Formula, Case, Method, Remark, "Ionisation energy of occupied level 8, counted from the highest, degenerate levels grouped [eV]", "Ionisation energy of occupied level 9, counted from the highest, degenerate levels grouped [eV]", "Ionisation energy of occupied level 10, counted from the highest, degenerate levels grouped [eV]", "Ionisation energy of occupied level 11, counted from the highest, degenerate levels grouped [eV]", "Ionisation energy of occupied level 12, counted from the highest, degenerate levels grouped [eV]", "Ionisation energy of occupied level 13, counted from the highest, degenerate levels grouped [eV]"
gaseous AlMe2(dmae), name: (2-dimethylaminoethoxo)dimethylaluminium, G0W0@ωB97X-D3(BJ)//ωB97X-D3(BJ), not checked against measurements, 13.4, 13.5, 14.2, 14.6, 14.9, 15.7